DFT results

When In2GaP3 [Imm2] (in the In2GaAs3 lattice) is calculated with DFT-LDA, the mean distance to the closest neighbouring atom is 2.489 Å and the average distance from the P site to its 4 nearest neighbors is 2.554 Å.

We ran r2SCAN meta-GGA on TiSi3O8 [P3m1] (+4.5% (10-10) biaxial strain, out-of-plane dimension fixed) and found that its mean distance to the closest neighbouring atom is 1.668 Å, its d_min(Ti–first shell) is 1.807 Å and its largest Ti–ligand distance in the first coordination shell is 1.909 Å.

We ran GGA-PBE on a 2D sheet of GaSb3Te6 and found that its mean distance to the closest neighbouring atom is 2.956 Å, its thickness excluding van der Waals radii is 7.304 Å, its length of lattice vector a is 4.270 Å, its b-axis lattice constant is 7.321 Å and its average distance from the Ga site to its 6 nearest neighbors is 2.945 Å.

We ran GGA-PBEsol on GaAs [F-43m] (on the lattice of GaP) and found that its mean distance to the closest neighbouring atom is 2.355 Å and its average distance from the As site to its 4 nearest neighbors is 2.355 Å.

When Ba2LaAu3O7 [Pmmm] (in the Ba2LaCu3O7 lattice) is calculated with r2SCAN meta-GGA, the mean distance to the closest neighbouring atom is 2.126 Å and the avg. 1NN shell distance (Au site) is 2.023 Å.

We ran GGA-PBEsol on HgCd3S2Se2 [P3m1] (in the HgZn3S2Se2 lattice) and found that its mean distance to the closest neighbouring atom is 2.423 Å and its average distance from the Cd site to its 4 nearest neighbors is 2.448 Å.

We ran GGA-PBEsol on HfZrTiN3 [Imm2] (+1.5% [100] uniaxial strain, lateral dimensions fixed) and found that its mean distance to the closest neighbouring atom is 2.204 Å, its d_min(N–first shell) is 2.196 Å and its largest N–ligand distance in the first coordination shell is 2.294 Å.

When CoNiSi4 [P4/nmm] ([001], [100] shear strain component = +1.8%) is calculated with GGA-PBEsol, the mean distance to the closest neighbouring atom is 2.290 Å, the d_min(Ni–first shell) is 2.298 Å and the largest Ni–ligand distance in the first coordination shell is 2.363 Å.

When ZnSiN2 [R3m] (+2.4% biaxial strain in the (0001) plane, other dimensions held) is calculated with GGA-PBEsol, the mean distance to the closest neighbouring atom is 1.800 Å, the d_min(Zn–first shell) is 1.954 Å and the largest Zn–ligand distance in the first coordination shell is 2.130 Å.

We ran r2SCAN meta-GGA on RbTa2O5 [Pmmn] (in the RbV2O5 lattice) and found that its mean distance to the closest neighbouring atom is 1.970 Å and its average distance from the Ta site to its 5 nearest neighbors is 1.954 Å.

We ran GGA-PBEsol on Sr2HfTiO6 [P4/mmm] (+4.5% (110) biaxial strain, out-of-plane dimension fixed) and found that its mean distance to the closest neighbouring atom is 2.191 Å, its d_min(Sr–first shell) is 2.884 Å and its largest Sr–ligand distance in the first coordination shell is 2.959 Å.

When TiSnS4 [P-3m1] (in the HfSnS4 lattice) is calculated with rev-vdW-DF2, the mean distance to the closest neighbouring atom is 2.536 Å and the average distance from the Ti site to its 6 nearest neighbors is 2.485 Å.

When BiRuO3 [R3c] ([0001], [1-100] shear strain component = +2.25%) is calculated with r2SCAN meta-GGA, the mean distance to the closest neighbouring atom is 2.111 Å, the d_min(Ru–first shell) is 2.040 Å and the largest Ru–ligand distance in the first coordination shell is 2.084 Å.

We ran PBE+D3(BJ) on MoSTe [Cm] (+4.5% [001] uniaxial strain, lateral dimensions fixed) and found that its mean distance to the closest neighbouring atom is 2.517 Å, its d_min(S–first shell) is 2.415 Å and its largest S–ligand distance in the first coordination shell is 2.429 Å.

When Mn2FeZnC [P4/mmm] (+1.6% [001] uniaxial strain, lateral dimensions fixed) is calculated with GGA-PBE, the mean distance to the closest neighbouring atom is 2.083 Å, the d_min(C–first shell) is 1.907 Å and the largest C–ligand distance in the first coordination shell is 1.940 Å.

When MnPt2CoB2 [Cm] (+3.6% (001) biaxial strain, out-of-plane dimension fixed) is calculated with GGA-PBEsol, the mean distance to the closest neighbouring atom is 2.129 Å, the d_min(B–first shell) is 1.945 Å and the largest B–ligand distance in the first coordination shell is 1.945 Å.

When a 2D sheet of Sb4Ga2Se6Te3 (biaxial in-plane strain ε = +2%) is calculated with GGA-PBE, the mean distance to the closest neighbouring atom is 2.646 Å, the thickness excluding van der Waals radii is 8.518 Å, the d_min(Se–first shell) is 2.430 Å and the largest Se–ligand distance in the first coordination shell is 2.906 Å.

When Ti2NiCu [P2_1/m] (+1.5% [001] uniaxial strain, lateral dimensions fixed) is calculated with DFT-LDA, the mean distance to the closest neighbouring atom is 2.480 Å, the d_min(Cu–first shell) is 2.502 Å and the largest Cu–ligand distance in the first coordination shell is 2.640 Å.

We ran r2SCAN+D3(BJ) on orthorhombic SiSe2 (+1% (100) biaxial strain, out-of-plane dimension fixed) and found that its mean distance to the closest neighbouring atom is 2.285 Å, its d_min(Si–first shell) is 2.285 Å and its largest Si–ligand distance in the first coordination shell is 2.285 Å.

When YInGa2O6 [Cm] (+2.4% [100] uniaxial strain, lateral dimensions fixed) is calculated with GGA-PBE, the mean distance to the closest neighbouring atom is 1.982 Å, the d_min(Ga–first shell) is 1.870 Å and the largest Ga–ligand distance in the first coordination shell is 2.194 Å.

When YNbSe2Te2 [P-6m2] (on the lattice of InNbSe2Te2) is calculated with r2SCAN+D3(BJ), the mean distance to the closest neighbouring atom is 2.797 Å and the average distance from the Y site to its 6 nearest neighbors is 2.791 Å.

We ran PBE+D3(BJ) on TiSn2Se6 [R-3] (-1.5% (0001) biaxial strain, out-of-plane dimension fixed) and found that its mean distance to the closest neighbouring atom is 2.603 Å, its d_min(Sn–first shell) is 2.710 Å and its largest Sn–ligand distance in the first coordination shell is 2.710 Å.

We ran GGA-PBE on antifluorite K2Te ([001], [110] shear strain component = +5.4%) and found that its mean distance to the closest neighbouring atom is 3.513 Å, its d_min(K–first shell) is 3.513 Å and its largest K–ligand distance in the first coordination shell is 3.628 Å.

We ran GGA-PBE on inverse spinel Fe3O4 (+2.4% (001) biaxial strain, out-of-plane dimension fixed) (remark: not the ground state) and found that its mean distance to the closest neighbouring atom is 2.004 Å, its d_min(Fe–first shell) is 1.970 Å and its largest Fe–ligand distance in the first coordination shell is 2.120 Å.